pristine (0001) facet of β-phase Si3N4, Si atom (bonded to 3 Cl and Si, and to N of the surface; one of 2 alike) of intact adsorbed Si2Cl6, adsorbed at an areal density of 0.67/nm²
functional: r2SCAN on r2SCAN+rVV10 geometries
remark: the surface is metastable, as it has a lower form; partly dissociated, with a bond stretched by over 18%; at best metastable, as a reacted form is lower
Bader charge on Si in the ground state: 2.02 e
Si Bader charge (core-hole state, incl. hole charge): 1.43 e
ΔN_Bader of the adsorbate (core-hole state minus ground state, overestimates charge transfer): 0.46
difference between the highest and lowest initial-state Si 2p3/2 shifts of like atoms: 0.33 eV

bare W(110), Si atom (bonded to N and 3 C) of intact adsorbed SiMe3(NEt2), coverage 0.88 per nm²
functional: r2SCAN on r2SCAN+rVV10 geometries
Bader charge on Si in the ground state: 2.83 e

amorphous SiO2 with 4.1 Si-CH3 groups/nm², surface Si atom (bonded to 4 O; 3.1 Å below the adsorbate-free surface's top heavy atom) beside reacted Hf(OiPr)4 (split into C9H21HfO3 (on O) and C3H7O (on Si)), adsorbed at an areal density of 0.34/nm²
functional: r2SCAN on r2SCAN+rVV10 geometries
remark: one small patch, and a learned potential made the glass; other products may be lower
Bader charge on Si in the ground state: 3.23 e
Si Bader charge (core-hole state, incl. hole charge): 3.51 e

divanadium nitride (P-31m, trigonal), Si in an interstitial position
functional: DFT-r2SCAN
QTAIM atomic charge q(Si): -0.96 e
local magnetic moment on Si: 0 μ_B
Ω_rel: 15.6 Å^3
closest Si-V contact: 2.16 Å

clean InP(110) surface, Si atom (in Cl3Si; bonded to 3 Cl, and to In of the surface) of the adsorbed product of the step Si2Cl6 → SiCl3* + SiCl3* (SiCl3 = trichlorosilyl), adsorbed at an areal density of 0.68/nm²
functional: r2SCAN on r2SCAN+rVV10 geometries
remark: the product may have lower forms
Bader charge on Si in the ground state: 1.89 e
Si Bader charge (core-hole state, incl. hole charge): 1.43 e
ΔN_Bader of the adsorbate (core-hole state minus ground state, overestimates charge transfer): 0.46

hydroxylated bixbyite In2O3(111), with 3.4 bridging OH per nm², Si atom (in Cl5Si2; bonded to 2 Cl and Si, and to 2 O of the surface) of the adsorbed product of the step O-H* + Si2Cl6 → O-Si(SiCl3)Cl2* + HCl (SiCl3 = trichlorosilyl), coverage 0.56 per nm²
functional: r2SCAN on r2SCAN+rVV10 geometries
remark: the product may have lower forms
Bader charge on Si in the ground state: 2.63 e
Si Bader charge (core-hole state, incl. hole charge): 1.78 e
ΔN_Bader of the adsorbate (core-hole state minus ground state, overestimates charge transfer): 0.41

4H-carborundum, complex formed by Si-site P and Si-site Al, 4H polytype, 0 charge state, Si site with 4 C neighbors at 1.88–1.89 Å
functional: DFT-r2SCAN
⟨q_Bader⟩ over 3 Si atoms at 4.1 Å from the defect centre: 2.74 e
QTAIM charge of a single Si atom 4.6 Å away from the defect centre: 2.74 e

clean α-Al2O3(0001), Si atom (in Cl3Si; bonded to 3 Cl) of the adsorbed product of the step SiCl3* → SiCl2* + Cl* (earlier: Si2Cl6 dissociates at its bond to SiCl3; SiCl3 = trichlorosilyl), adsorbed at an areal density of 0.73/nm²
functional: r2SCAN on r2SCAN+rVV10 geometries
remark: the product may have lower forms
Bader charge on Si in the ground state: 1.44 e
Si Bader charge (core-hole state, incl. hole charge): 1.27 e
ΔN_Bader of the adsorbate (core-hole state minus ground state, overestimates charge transfer): 0.17

Au (Fm-3m), Si migration by the vacancy mechanism, on Au's site, paired with a vacancy of Au
functional: DFT-r2SCAN
net Bader charge of the Si atom in the transition state: 1.00 e
local magnetic moment on Si in the transition state: 0 μ_B
relaxation volume at the saddle point: -5.5 Å^3
nearest silicon-gold distance at the transition state: 2.45 Å

gallium monophosphide, complex formed by Ga-site Si and Ga-site Mg, charge 0, atom: Si with 4 P at 2.24 to 2.29 Å, part of the defect
functional: DFT-r2SCAN
ground-state Bader charge of Si: 1.97 e

chlorine-passivated Si0.5Ge0.5(100)-2×1 surface (one Cl on each dimer atom), surface Si atom (bonded to Cl, Si and 2 Ge, and to N of the adsorbate; 1.7 Å below the adsorbate-free surface's top heavy atom) beside intact adsorbed Hf(NMe2)4, adsorbed at an areal density of 0.82/nm²
functional: r2SCAN on r2SCAN+rVV10 geometries
remark: one random arrangement of the alloy; at best metastable, as a reacted form is lower
Bader charge on Si in the ground state: 1.19 e

Si(100)-p(2×2) (clean, buckled dimers), surface Si atom (bonded to 3 Si, and to Ti of the adsorbate; 0.4 Å below the adsorbate-free surface's top heavy atom) beside intact adsorbed TiI4, adsorbed at an areal density of 0.85/nm²
functional: r2SCAN on r2SCAN+rVV10 geometries
remark: at best metastable, as a reacted form is lower
Bader charge on Si in the ground state: -0.18 e